{"compound": "ZrNbCN (11-20) surface", "space_group": "R3m", "system": "d_slab = 9.6 Å", "method": "DFT-PBEsol", "mean distance to the nearest neighbour [Å]": 2.145, "distance between the film's outermost nuclei [Å]": 7.967, "shortest distance between two atoms [Å]": 2.062}
{"compound": "osbornite (TiN)", "system": "(110) face, d_slab = 6.0 Å", "method": "DFT-PBEsol", "mean distance to the nearest neighbour [Å]": 2.006, "distance between the film's outermost nuclei [Å]": 4.413, "shortest distance between two atoms [Å]": 1.970}
{"compound": "CoPd (10-10) surface", "space_group": "R-3m", "system": "d_slab = 6.2 Å", "method": "DFT-PBE", "mean distance to the nearest neighbour [Å]": 2.486, "distance between the film's outermost nuclei [Å]": 5.114, "shortest distance between two atoms [Å]": 2.382}
{"compound": "C1b MnPtSb (110) surface", "system": "d_slab = 8.8 Å", "method": "DFT-PBE", "mean distance to the nearest neighbour [Å]": 2.626, "distance between the film's outermost nuclei [Å]": 7.019, "shortest distance between two atoms [Å]": 2.529}
{"compound": "TaNbW2Si8 (010) surface", "space_group": "Cmm2", "system": "d_slab = 4.0 Å", "method": "DFT-PBEsol", "mean distance to the nearest neighbour [Å]": 2.491, "distance between the film's outermost nuclei [Å]": 2.486, "shortest distance between two atoms [Å]": 2.440}
{"compound": "GeSSe", "space_group": "P3m1", "system": "sheet, 3 layers", "method": "r²SCAN+D3(BJ)", "mean distance to the nearest neighbour [Å]": 2.465, "height between the outermost atoms [Å]": 14.87, "mean spacing of the layers [Å]": 6.002}
{"compound": "MoAlB MAB phase (001) surface", "system": "d_slab = 6.2 Å", "method": "DFT-r2SCAN", "mean distance to the nearest neighbour [Å]": 2.157, "distance between the film's outermost nuclei [Å]": 4.771, "shortest distance between two atoms [Å]": 1.761}
{"compound": "ordered W0.5Mo0.5Te2", "space_group": "Pmn21", "system": "two-dimensional crystal, 4 monolayers", "method": "PBE+D3(BJ)", "mean distance to the nearest neighbour [Å]": 2.740, "height between the outermost atoms [Å]": 24.46, "mean spacing of the layers [Å]": 6.771}
{"compound": "Nb (111) surface", "space_group": "Im-3m", "system": "d_slab = 3.8 Å", "method": "DFT-PBEsol", "mean distance to the nearest neighbour [Å]": 2.540, "distance between the film's outermost nuclei [Å]": 2.387, "shortest distance between two atoms [Å]": 2.387}
{"compound": "ordered Ga0.75Al0.25As (010) surface", "space_group": "Cm", "system": "d_slab = 4.1 Å", "method": "DFT-PBE", "mean distance to the nearest neighbour [Å]": 2.433, "distance between the film's outermost nuclei [Å]": 2.557, "shortest distance between two atoms [Å]": 2.424}
{"compound": "FePTe3", "space_group": "R-3", "system": "two-dimensional crystal, 1 monolayer", "method": "rev-vdW-DF2", "mean distance to the nearest neighbour [Å]": 2.483, "height between the outermost atoms [Å]": 3.020, "lattice constant a [Å]": 6.648}
{"compound": "GeSiCSn (11-20) surface", "space_group": "R3m", "system": "d_slab = 3.7 Å", "method": "DFT-PBEsol", "mean distance to the nearest neighbour [Å]": 2.004, "distance between the film's outermost nuclei [Å]": 2.891, "shortest distance between two atoms [Å]": 1.789}
{"compound": "omega-phase Ti (11-20) surface", "system": "d_slab = 6.8 Å", "method": "DFT-PBEsol", "mean distance to the nearest neighbour [Å]": 2.628, "distance between the film's outermost nuclei [Å]": 4.391, "shortest distance between two atoms [Å]": 2.543}
{"compound": "LiAlPI (11-20) surface", "space_group": "R3m", "system": "d_slab = 4.2 Å", "method": "DFT (LDA)", "remark": "doubtful: the cells may differ in a second way, such as a distortion that only some of them made, so their differences needn't come from the stated change", "mean distance to the nearest neighbour [Å]": 2.381, "distance between the film's outermost nuclei [Å]": 4.588, "shortest distance between two atoms [Å]": 2.237}
{"compound": "ordered PbS0.5Se0.5 (11-20) surface", "space_group": "R-3m", "system": "d_slab = 4.2 Å", "method": "DFT-PBEsol", "mean distance to the nearest neighbour [Å]": 2.724, "distance between the film's outermost nuclei [Å]": 1.995, "shortest distance between two atoms [Å]": 2.693}
{"compound": "Nb2SC (010) surface", "space_group": "Imm2", "system": "d_slab = 7.9 Å", "method": "DFT-PBE", "mean distance to the nearest neighbour [Å]": 2.262, "distance between the film's outermost nuclei [Å]": 6.503, "shortest distance between two atoms [Å]": 2.099}
{"compound": "InI (001) surface", "space_group": "Cmcm", "system": "d_slab = 11.7 Å", "method": "DFT-PBEsol", "mean distance to the nearest neighbour [Å]": 3.189, "distance between the film's outermost nuclei [Å]": 9.339, "shortest distance between two atoms [Å]": 3.143}
{"compound": "Hf2InC MAX phase (10-10) surface", "system": "d_slab = 11.5 Å", "method": "DFT-PBE", "mean distance to the nearest neighbour [Å]": 2.453, "distance between the film's outermost nuclei [Å]": 10.49, "shortest distance between two atoms [Å]": 2.179}
{"compound": "fluorite-type CoSi2", "space_group": "Fm-3m", "system": "(111) surface, 12.4 Å film", "method": "DFT-PBE", "mean distance to the nearest neighbour [Å]": 2.306, "distance between the film's outermost nuclei [Å]": 10.60, "shortest distance between two atoms [Å]": 2.293}
{"compound": "ordered Sn0.75Ge0.25O", "space_group": "I4mm", "system": "two-dimensional crystal, 2 monolayers", "method": "rev-vdW-DF2", "mean distance to the nearest neighbour [Å]": 2.151, "height between the outermost atoms [Å]": 7.217, "mean spacing of the layers [Å]": 4.814}
{"compound": "PbSi2Ge3 (100) surface", "space_group": "I-4m2", "system": "d_slab = 4.1 Å", "method": "DFT-PBE", "mean distance to the nearest neighbour [Å]": 2.552, "distance between the film's outermost nuclei [Å]": 3.488, "shortest distance between two atoms [Å]": 2.408}
{"compound": "Ti2GaAs3 (11-20) surface", "space_group": "P-6m2", "system": "d_slab = 3.6 Å", "method": "DFT-PBE", "mean distance to the nearest neighbour [Å]": 2.552, "distance between the film's outermost nuclei [Å]": 2.360, "shortest distance between two atoms [Å]": 2.496}
{"compound": "MnSi2 (101) surface", "space_group": "I4/mcm", "system": "d_slab = 5.4 Å", "method": "DFT-PBE", "remark": "doubtful", "mean distance to the nearest neighbour [Å]": 2.337, "distance between the film's outermost nuclei [Å]": 4.005, "shortest distance between two atoms [Å]": 2.261}
{"compound": "Cu2GaBSe4", "space_group": "I-4", "system": "(100) surface, 10.7 Å film", "method": "DFT (LDA)", "mean distance to the nearest neighbour [Å]": 2.146, "distance between the film's outermost nuclei [Å]": 10.98, "shortest distance between two atoms [Å]": 1.926}